At the optPBE-vdW level, ordered Mg0.5Cd0.5Se0.5S0.5 (No. 7) shows a ΔE_mix vs. Pc MgCdSe2 and Pc MgCdS2 of 23.31 meV atom⁻¹.